When interstitial hydrogen in amorphous indium gallium zinc oxide (In:Ga:Zn = 1:4:1) (averaged over O sites with 1 Ga + 2 Zn neighbours) is calculated with r2SCAN meta-GGA (remark: a learned potential made the glass; not checked against measurements), the energy relative to the average O site (charge +1) is -0.35 eV.
We ran ωB97M-V/SMD//B3LYP-D4 with no outer waters on the aqueous conversion of [Zn(C5H5N)(H2O)5]²⁺ (octahedral, singlet, ligand bound by 1 ring N) to [Zn(C5H5N)(H2O)4]²⁺ (trigonal bipyramidal, singlet, ligand bound by 1 ring N) (balanced by liquid water; ligand, in any protonation state: pyridine) (remark: not checked against measurements) and found that its standard Gibbs energy change at 25 °C is 6.5 kJ/mol.
When the second transition state in the aqueous cleavage of the Si-O bond of Si(OH)3-OGe(OH)3 (a cluster model of SiGe's oxide) by HF (3 further explicit waters, etchant at 1 mol/L, associative path; at this point: H transfer) is calculated with ωB97M-V/SMD//B3LYP-D4, the Si-O Wiberg bond order (bond to the leaving group) is 0.46, the intrinsic atomic orbital charge on the central Si is 1.92 e and the intrinsic atomic orbital charge on the leaving O is -0.89 e.
We ran LAK on r²SCAN geometries on an In atom (bonded to 6 O; 2.95 Å from the defect) at interstitial H (charge +1; as a hydroxyl; nearest metals Ga at 2.4 Å, Ga at 2.5 Å, In at 2.6 Å, In at 2.9 Å and In at 3.1 Å) in amorphous InGaO_x (In/Ga = 1/2) (remark: such values missed their lab check, which had only other elements; a learned potential made the glass) and found that its quadrupole coupling C_Q of ¹¹⁵In is -133 MHz.